First-principles data

Formula; Symmetry; Method; Remark; Minimum optical phonon frequency ω_min at the Γ point (imaginary modes negative) [1/cm]
V4AlSe8; F-43m, #216; PET-OMat-S (machine-learned potential); -; 89.98
AgCu2Al; Pmmn, #59; PET-OMat-S (machine-learned potential); -; 93.30
SrMg2InGe; I4mm, #107; PET-OMat-S (machine-learned potential); -; 77.86
AuInSn; F-43m, #216; DFT-PBEsol; -; 114.0
Cr2Fe5; I4/mmm; DFT-PBEsol; -; -70.52
MnIr2Ni6; P-1; PET-OMat-S (machine-learned potential); not the ground state; 112.2
NbW2Mo4; I4mm, #107; DFT-PBEsol; -; 85.24
MnFeCoNi; P3m1, #156; DFT-PBEsol; -; 134.5